DFT results

Calculations on interstitial oxygen in amorphous indium gallium oxide (In:Ga = 3:1) (at a site where it rests at charge 0 as a peroxide ion, with O bonded to Ga at 2.07 Å, In at 2.25 Å, In at 2.61 Å, and O bonded to In at 2.05 Å, In at 2.19 Å) with HISS (remark: a learned potential made the glass; not checked against measurements, and a related check on crystals missed; a single hole may be bound too weakly; one site in one model; includes a lasting rearrangement of the glass; a lower form of another sort isn't counted) yield a charge-state transition level (-1/-2) under the CBM of 0.99 eV and a charge-state transition level (-1/-2) referenced to the VBM of 2.24 eV.
Calculations on Re_Si in alpha-trisilicon tetranitride (P31c, #159) (on the 6c site with 4 N neighbours at a mean 1.74 Å) with DD-RSH-CAM (remark: spin-orbit coupling matters here, and is left out; less sure for a partly filled d or f shell) yield a charge-state transition level (-3/-4) under the CBM of 1.05 eV.